Calculated properties

| compound | symmetry | system | functional | result |
|---|---|---|---|---|
| cubic TiPbO3 | - | optimized from Pm-3m input geometry | GGA-PBE | calculated band gap 1.64 eV |
| ordered SrZr0.5Ti0.5O3 | #87 | - | rigid-ion Morse (force field) | volume 13.1 Å³ per atom |